[rev-vdW-DF2] TaW2 intermetallic [Fmmm]: electronic DOS in a window of about ±0.2 eV centered on the Fermi energy = 0.454 states/eV per atom, mean magnitude of the group velocity on the Fermi surface = 7.729 10⁵ m/s